Simulation summary

The etch step *RhCl + *Cl → RhCl2(g) (the Rh is an adatom, and takes Cl from the terrace) on Rh(111) with 4.0 Cl per nm² on its terrace (0.99 nm² cell) was studied in rev-vdW-DF2//r²SCAN+rVV10 (remark: not checked against measurements; a higher saddle may lie on the way; its electronic state is in doubt; r2SCAN+rVV10's magnetism here may be an artefact; the open-shell product is less sure), where its overall barrier (largest rise from any state to a later one, desorption included) equals 4.11 eV.
the AlCl₃* + NiCl₂* → AlCl₄* + NiCl* step on the (110) surface of NiAl with mixed Al/Ni termination was studied in rev-vdW-DF2 (remark: this method missed its lab check; only an estimate, as no saddle converged; further bonds break past the saddle; the top lies below the separated reactants or products), where its activation barrier from the separately adsorbed reactants equals 0.30 eV.
Within LAK, CuCo₂S₄ (Fd-3m, cubic) (relaxed using the r2SCAN functional) is found to have a product ρλ of resistivity and mean free path (constant mean free path) of 20.3 ×10⁻¹⁶ Ω m².
Within PBEsol + Boltzmann transport, CaNi2P2 (I4/mmm) (remark: the same calculation in r2SCAN missed its lab check) is found to have a phonon-limited resistivity at 373 K (along a) of 21.2 μΩ cm, a phonon-limited resistivity at 373 K (along c) of 10.7 μΩ cm and a phonon-limited resistivity at 373 K (averaged over directions) of 16.0 μΩ cm.
Within r²SCAN+rVV10, a free-standing (100) film of 6 cation layers cut from brookite (Pbca) TiO2 (indexed on a 9.2 × 5.4 × 5.1 Å cell, with 1 × (O replaced by 2 Cl) on each face per 28 Å² cell) (remark: not checked against measurements) is found to have a mean bond length of Cl bound to 1 cation (at the surface) of 2.23 Å, a mean Bader charge of Cl bound to 1 cation (at the surface) of -0.52 e, a mean bond length of Cl bound to 2 cations (at the surface) of 2.40 Å, a mean Bader charge of Cl bound to 2 cations (at the surface) of -0.57 e, a mean bond length of O bound to 2 cations (at the surface) of 1.79 Å and a mean Bader charge of O bound to 2 cations (at the surface) of -0.97 e.
indium-doped wurtzite Al₀.₆₇Sc₀.₃₃N (8.33% of cation sites) (0 GPa, one Al₂₈Sc₁₆In₄N₄₈ quasirandom supercell, spatially uniform +P to −P switching through P6_3/mmc) was studied in HSE06 on r²SCAN+rVV10 geometries (remark: not checked against measurements), where its switching barrier equals 103.6 meV per formula unit.
the decomposition of SiCl₂N(CH₃)₂* to N(CH₃)₂* + SiCl₂* on the Si-terminated (10-11) facet of hexagonal-phase MoSi₂ was studied in optB88-vdW//rev-vdW-DF2 (remark: the same calculation in rev-vdW-DF2 missed its lab check; no saddle was found on the path), where its energy of the proposed path's top above the adsorbed reactant equals 0.43 eV.
Within r²SCAN+rVV10, the reaction O-H* + Mo(cht)(CO)3 → O-Mo(CO)3(cht·H)* (Mo(cht)(CO)3 = tricarbonyl(cycloheptatriene)molybdenum) at a full inhibitor layer of bis(dimethylamino)dimethylsilane (bound by SiMe2(NMe2)2 + H* → SiC4H12N* + C2H7N; 2.1 per nm²), less one molecule per cell, on OH-terminated amorphous SiO₂ (4.1 OH nm⁻²) (lateral cell area: 1.45 nm²) (remark: not checked against measurements; one patch of a glass that a learned potential made; the reference layer relaxed to a lower form; the slab has a lower form) is found to have a reaction energy (from the separated reactants to the adsorbed products) of -0.19 eV.
HCl adsorbed on 4H-SiC(000-1), with one H on each top C atom (coverage 1.02 per nm², intact) was studied in r²SCAN+rVV10 (remark: not checked against measurements), where its adsorption energy (negative if bound) equals -0.17 eV.
Within LDA on r²SCAN+rVV10 geometries, a free-standing HfO₂ slab (parent phase: monoclinic P21/c, orientation: (110), cation layers: 8) (double-sided H₂O adsorption, 2 per side per 38 Å² cell) (remark: not checked against measurements) is found to have an energy relative to the bulk monoclinic (P21/c) phase and free H2O at 0 K of 11.5 meV per cation.
A surface Ru atom (bonded to H and 9 Ru, and to Si of the adsorbate; 0.1 Å above the adsorbate-free surface's top heavy atom; one of 2 alike) beside reacted SiH2Cl2 (split into Cl2Si (on Ru) and 2 × H (on Ru)) on adsorbate-free Ru (0001) facet (adsorbed at an areal density of 0.99/nm²) was studied in r²SCAN on r²SCAN+rVV10 geometries (remark: other products may be lower), where its Bader charge of Ru (ground state) equals -0.23 e and its Bader charge of Ru (with the core hole, counting its charge) equals -0.51 e.
The etch reaction YF3(s) + 2 HNMe2(g) → YF(NMe2)2(g) + 2 HF(g) of bulk crystalline YF₃ (Pnma) was studied in RPBE//r²SCAN+rVV10 (remark: only r2SCAN+rVV10 has a lab check's verdict), where its overall reaction energy per atom removed equals 5.52 eV.
Within ωB97M-V//ωB97X-D3(BJ), the gas-phase reaction Al(CH3CH(CH3)O)(CH3)2 + Si(OH)(OSiH3)3 → Al(OSi(OSiH3)3)(CH3CH(CH3)O)(CH3) + CH4 (second reactant: a molecular model of a lone silanol; surface modeled: silica) is found to have a Eckart tunneling factor at the highest transition state (100 °C) of 1, a Eckart tunneling factor at the highest transition state (200 °C) of 1, a Eckart tunneling factor at the highest transition state (300 °C) of 1 and a Eckart tunneling factor at the highest transition state (400 °C) of 1.
Within scalar-relativistic PBE0, an isolated system of one neutral neon atom and one neutral cesium atom (lowest-energy state found, with respect to the isolated atoms) (remark: not checked against measurements) is found to have an interaction energy (1.2 Å apart) of 42.21 eV, an interaction energy (1.3 Å apart) of 29.59 eV, an interaction energy (1.4 Å apart) of 21.17 eV, an interaction energy (1.5 Å apart) of 15.28 eV, an interaction energy (1.6 Å apart) of 11.02 eV and an interaction energy (1.8 Å apart) of 5.622 eV.
Within rev-vdW-DF2, the dissociation of adsorbed CH₃N(CH₃)CH₂CHN(CH₃)CH₃ into adsorbed CH₃N(CH₃)CH₂CH and N(CH₃)₂ on the Si-terminated CoSi₂(111) surface is found to have a N-C distance in the transition state (breaking bond) of 2.19 Å, a magnitude of the transition state's imaginary frequency (rigid slab) of 111 cm-1, a net Bader charge on the adsorbate in the transition state of -0.86 e and a zero-point correction to the forward barrier of -0.11 eV.
the reaction 3 Mo(C6H6)2(g) + 2 SiH3Cl(g) → Mo3Si(s) + 6 C6H6(g) + SiCl2(g) + 3 H2(g) was studied in optB88-vdW//rev-vdW-DF2 (remark: this method missed its lab check, putting depositions too far uphill), where its electronic reaction energy equals -4.66 eV, its reaction free energy with each gas at 1 bar (200 °C) equals -8.18 eV, its reaction free energy with each gas at 1 bar (300 °C) equals -8.88 eV and its reaction free energy with each gas at 1 bar (400 °C) equals -9.59 eV.
Within DFT-r2SCAN, an O atom (bonded to 1 In, 1 Ga and 2 Zn; to 1 In, 1 Ga and 1 Zn without the defect; 3.01 Å from the defect) at interstitial H (charge +1; as a hydroxyl; nearest metals Zn at 2.4 Å, Zn at 2.5 Å, Zn at 2.6 Å, In at 2.8 Å and In at 3.6 Å) in a-InGaZnO (In:Ga:Zn = 4:2:3) (remark: not checked against measurements; a learned potential made the glass; includes a lasting rearrangement of the glass; without the cell's charged background, about 0.2 eV higher per unit of positive charge; with the core hole its sign may differ) is found to have an initial-state O 1s binding-energy shift (relative to its element's mean in the defect-free film) of 0.52 eV and an initial-state O 1s binding-energy shift (relative to the same atom without the defect) of 0.42 eV.
Within DFT-r2SCAN, an O atom (bonded to 2 In and 1 Ga; 2.87 Å from the defect) at an O vacancy holding two H (charge 0; as two H on metals; the missing O was bonded to 2 In and 2 Zn; nearest metals Zn at 2.1 Å, In at 2.2 Å, Zn at 2.6 Å, In at 3.2 Å and Ga at 3.4 Å) in low-density amorphous InGaZnO₄ (5.24 g/cm³) (remark: not checked against measurements; a learned potential made the glass; includes a lasting rearrangement of the glass; with the core hole its sign may differ) is found to have an initial-state O 1s binding-energy shift (relative to its element's mean in the defect-free film) of 0.32 eV and an initial-state O 1s binding-energy shift (relative to the same atom without the defect) of 0.05 eV.
Within harmonic transition-state theory on RPBE//rev-vdW-DF2, *WF₆ + *SiCl₃ → *WF₅ + *SiCl₃F on Si-terminated tetragonal-phase WSi₂(112) (remark: a much lower path may exist; further bonds break past the saddle) is found to have a log10 of the forward rate constant in s⁻¹ (200 °C, per site at unit coverages) of -8.4, a log10 of the forward rate constant in s⁻¹ (300 °C, per site at unit coverages) of -4.8, a log10 of the forward rate constant in s⁻¹ (400 °C, per site at unit coverages) of -2.3 and a log10 of the backward rate constant in s⁻¹ (300 °C, per site at unit coverages) of -2.8.
the gas-phase reaction LaCp2(NHMe) → LaCp2 + NHMe was studied in a collision-limit estimate on r²SCAN-D4//PBE0-D3(BJ) (remark: not checked against measurements), where its log10 of an upper bound on the high-pressure rate constant in s⁻¹ (200 °C) equals -19.4, its log10 of an upper bound on the high-pressure rate constant in s⁻¹ (300 °C) equals -12.8 and its log10 of an upper bound on the high-pressure rate constant in s⁻¹ (400 °C) equals -8.2.
Within r²SCAN-D4/SMD//B3LYP-D4 with no outer waters, the aqueous conversion of [Ni(C4H3O6)(H2O)3]⁻ (octahedral, triplet, ligand bound by 1 alcohol O and 2 carboxyl O, protonated at alcohol O) to [Ni(C4H4O6)(OH)(H2O)2]⁻ (octahedral, triplet, ligand bound by 1 alcohol OH and 2 carboxyl O, protonated at alcohol O and coordinated alcohol O) (balanced by liquid water; ligand, in any protonation state: L-tartrate) (remark: not checked against measurements) is found to have a standard Gibbs energy change at 25 °C of 10.3 kJ/mol.
Li-Ti co-doped wurtzite GaN with 2.08% Li and 4.17% Ti on the cation sites (cell and ions relaxed to zero stress, single Ga₄₅Ti₂LiN₄₈ SQS cell) was studied in DFT (LDA) (remark: not checked against measurements), where its static permittivity perpendicular to c (at fixed strain) equals 10.18 and its static permittivity along c (at fixed strain) equals 11.43.
Within ωB97X-D3(BJ), the TS of the addition channel leading to Mo(CH₃O)(OH)Cl₃ in the gas-phase reaction of MoOCl₃ with CH₃OH (reaction path with spin multiplicity 2) is found to have a H-O distance (breaking bond) of 1.31 Å, a H-O Mayer bond order (breaking bond) of 0.33, a Mo-O distance (forming bond) of 2.07 Å, a Mo-O Mayer bond order (forming bond) of 0.61, a H-O distance (forming bond) of 1.15 Å and a H-O Mayer bond order (forming bond) of 0.56.
Clᵢ migration in TiSi₂ (Fddd, orthorhombic) (in its equilibrium configuration Cl kicks out a host Si and occupies its site, at the rate-limiting transition state for 3D diffusion, Cl coordinated by 4 Si and 4 Ti, host Si displaced off-lattice) was studied in DFT-r2SCAN, where its Bader charge of Cl equals -1.01 e and its Bader volume of Cl equals 16.3 Å³.
Within HSE06 ΔSCF, a Ga atom (bonded to 4 O at 1.83 to 1.89 Å; 2.6 Å from the defect's centre; 0.8 Å into the amorphous InGaZnO4 from the interface) at an O vacancy with added 2 H (charge +4; 1.8 Å into the amorphous InGaZnO4 from the interface) in a stack of bilayer of a-Al₂O₃ on top of a-InGaZnO₄ (remark: atoms' shifts narrowly missed their lab check; one small model of the interface; includes a wider rearrangement of the stack; atoms move off their sites; the passivant doesn't stay bonded at the defect; the defect has rebonded away from its first site) is found to have a core-level Ga 2p binding-energy shift (relative to the same atom without the defect) of 1.27 eV.
TaOsTe4 (Pmn21) (r2SCAN structure, axes a < b < c) was studied in DFT-r2SCAN (remark: without dispersion, so weakly bound layers or chains may lie too far apart), where its ballistic conductance per area (across the (001) plane) equals 0.0411 ×10¹⁵ S/m², its ballistic conductance per area (across the (100) plane) equals 0.190 ×10¹⁵ S/m², its ballistic conductance per area (across the (010) plane) equals 0.0784 ×10¹⁵ S/m², its ballistic conductance per area (across the (110) plane) equals 0.183 ×10¹⁵ S/m², its ballistic conductance per area (across the (101) plane) equals 0.184 ×10¹⁵ S/m² and its ballistic conductance per area (across the (011) plane) equals 0.0679 ×10¹⁵ S/m².
The reaction Ru(EtCp)2 → C14H17Ru* + H* (by C-H scission, on the surface's metal atoms; Ru(EtCp)2 = bis(ethylcyclopentadienyl)ruthenium) at a full inhibitor layer of butylamine (bound by BuNH2 → C4H10N* + ½ H2; 5.6 per nm²) on clean (100) surface of TiN (1.78 nm² supercell, gas pressure 10 Pa) was studied in transition-state theory on r²SCAN+rVV10 (remark: not checked against measurements; a higher saddle may lie on the way; from a constrained structure, not a true saddle; other bonds change too; with estimated vibrations), where its log10 of the reverse rate constant in s⁻¹ (250 °C) equals 9.3 and its log10 of the reaction probability per collision (250 °C) equals -26.4.
Within DFT-r2SCAN, the substitutional F-P pair (both on Cu sites) in Cu (Fm-3m, cubic) (supercell size: 108 sites) (remark: this method missed its lab check on indium's pairs in Cu and Ag; the two sharing one site, which wasn't tried, may be lower) is found to have a binding energy (of the most stable configuration found, positive if they attract) of 0.313 eV.
Within r²SCAN with spin–orbit coupling + Boltzmann transport with a constant mean free path, NiSb₂ (Pnnm, orthorhombic) (r²SCAN geometry, c < a < b setting) (remark: the same calculation in r2SCAN missed its lab check; the mean Hall coefficient's sign depends on the scattering that is assumed) is found to have an ordinary weak-field Hall coefficient at 295 K (negative if electron-like) (field along a) of -1.45 ×10⁻¹⁰ m³/C, an ordinary weak-field Hall coefficient at 295 K (negative if electron-like) (field along b) of 0.247 ×10⁻¹⁰ m³/C, an ordinary weak-field Hall coefficient at 295 K (negative if electron-like) (field along c) of -2.31 ×10⁻¹⁰ m³/C and an ordinary weak-field Hall coefficient at 295 K (negative if electron-like) (averaged over directions) of -1.17 ×10⁻¹⁰ m³/C.
Within transition-state theory on optB88-vdW//r²SCAN+rVV10, the reaction MoCl5 → MoCl4* + Cl* at a full inhibitor layer of thiophene (bound by thiophene → C4H4S*; 2.6 per nm²), less one molecule per cell, on bare (110) face of molybdenum (1.54 nm² supercell, gas pressure 10 Pa) (remark: not checked against measurements; an upper limit; with estimated vibrations) is found to have a log10 of the reaction probability per collision (400 °C) of 0.0.
Within DFT-r2SCAN, La₄Pb₃ (I-43d, cubic) (relaxed using the r2SCAN functional) (remark: its Fermi surface is small, so slight doping could change this greatly; it has a gap, or nearly one, in some functional, so may be no metal) is found to have a ballistic conductance per area (across the (001) plane) of 0.0118 ×10¹⁵ S/m², a ballistic conductance per area (across the (110) plane) of 0.0108 ×10¹⁵ S/m² and a ballistic conductance per area (across the (111) plane) of 0.0110 ×10¹⁵ S/m².
Within HSE06 on r²SCAN geometries, an O atom (bonded to 4 Zn; 3.51 Å from the defect) at interstitial H (charge -1; as H on metal; nearest metals Zn at 1.7 Å, Zn at 1.7 Å, Zn at 2.6 Å, Zn at 2.6 Å and Zn at 2.7 Å) in a-In-Zn-O (cation ratio In:Zn = 1:3) (remark: such values missed their lab check; a learned potential made the glass; usually not the lowest form at this charge) is found to have a quadrupole coupling C_Q of ¹⁷O of -2.75 MHz.